At the HSE06 level, the (H(i)–F(O)) defect complex in orthorhombic hafnium dioxide (HfO2) (Pca21) (charge -1, spin 1/2, on the O site with 3 Hf at a mean 2.10 Å, about C1 symmetry, nucleus: O with 3 Hf at 2.07 to 2.15 Å, 2.07 Å from the atom with the most spin) (remark: this charge is never the stable one; the electron may be partly the host's own) shows an isotropic part of the ¹⁷O hyperfine tensor of -10.9 MHz, an anisotropic part b of the ¹⁷O hyperfine interaction (A∥ = a_iso + 2b) of -5.35 MHz, an eQV_zz/h at the ¹⁷O nucleus of 1.93 MHz, an asymmetry parameter of the electric-field-gradient (EFG) tensor of 0.45, an integrated spin magnetization in the atom's Voronoi volume of 0.068 electrons and a s contribution to the site's PAW-sphere spin magnetisation of 0.001 electrons.